According to DFT (PBEsol), V_N (q = 0) (next to 2 Cr, 1 Hf and 3 Zr) in HfZr2Cr2N5 in C2/m (supercell of 30 atoms) has a density of states within about 0.4 eV of the Fermi level of 0.410 states/eV per atom, a spin polarisation near the Fermi level of 5.80 %, a net spin moment of the cell of 14.06 μB and a largest spin moment on one atom of 2.220 μB. According to r2SCAN+SOC, Ag_Au (q = 0) in Mg3AuAg2 in P-3m1 (supercell of 36 atoms) (remark: doubtful) has a density of states within about 0.4 eV of the Fermi level of 0.257 states/eV per atom.